We ran r2SCAN+U on Co1 Mg2 Nb2 O8 [C2/c, monoclinic] (remark: the magnetic order is undecided) and found that its magnetization M is 0.23 μB/atom.
When Ag2 Sb1 Se3 [C2/m, monoclinic] is calculated with r2SCAN+rVV10, the E_f is -0.04 eV atom⁻¹.
We ran Boltzmann equation in r2SCAN+rVV10 on GaAlN2 [Pna21] (temperature: 300) and found that its r²SCAN+rVV10 κl,avg at room temperature is 113.27 W m-1 K-1, its smallest principal value of the lattice thermal conductivity tensor at room temperature from the Boltzmann transport equation with r²SCAN is 110.28 W m-1 K-1, its ratio of maximum to minimum directional lattice thermal conductivity at room temperature from the Boltzmann transport equation with the r2SCAN functional is 1.04, its average phonon linewidth-to-frequency ratio at room temperature from the Boltzmann transport equation with r2SCAN is 0.31 % and its relative coherence contribution to the lattice thermal conductivity at room temperature (BTE, r2SCAN) is 0.12 %.
When tetragonal AIS is calculated with r2SCAN+rVV10, the incompressibility is 62 GPa. Experimentally, AgInS2 (I-42d) has a bulk modulus of 54.1 GPa (chalcopyrite).
We ran r2SCAN+rVV10 on F4 K2 O1 Te1 [C2/c, monoclinic] and found that its E_f is -2.49 eV atom⁻¹.
We ran r2SCAN on In2 Lu1 Sn1 [P4/mmm, tetragonal] and found that its E_f is -0.38 eV atom⁻¹.
We ran vdW-DF-cx on Rb2 Te2 [Pbam, orthorhombic] and found that its calculated band gap is 0.87 eV.
When elpasolite Cs₂NaInF₆ is calculated with r2SCAN, the shear modulus of elasticity is 22 GPa and the modulus of elasticity is 56 GPa.
When TiV2C2 [R-3m] (element: C) is calculated with r2SCAN, harmonic, the square root of the one-axis MSD of carbon atoms at 298 K calculated with the r²SCAN functional is 0.057 Å.
When the (110) surface of Tl2Pt2O7 [Fd-3m] is calculated with r2SCAN, the WF is 4.82 eV.
When As4 Cd1 Pb2 Zn1 [I4̄, tetragonal] is calculated with r2SCAN+rVV10, the average volume per atom is 27.9 A^3/atom.
We ran Boltzmann equation in r2SCAN+rVV10 on Bi1 Cd1 P1 [C2, monoclinic] and found that its relative coherence contribution to the lattice thermal conductivity at room temperature (BTE, r2SCAN) is 4.00 % and its average phonon linewidth-to-frequency ratio at room temperature from the Boltzmann transport equation with r2SCAN is 2.50 %.